Simulation summary

Within r²SCAN, the (10-10) surface plane of Rh2Au3Zn4 (P-3m1) (3.7 Å thin film) is found to have a mean distance to the nearest neighbour of 2.529 Å, a distance between the film's outermost nuclei of 2.861 Å and a shortest distance between two atoms of 2.415 Å.
Within HSE, a neutral niobium monovacancy (V_Nb) in NbMo4Pt2Cu (P-4m2) (32-site supercell, all Δμ = 0 relative to the elemental phases) (remark: doubtful: it includes the strain energy of another functional's geometry) is found to have a formation energy of 3.68 eV.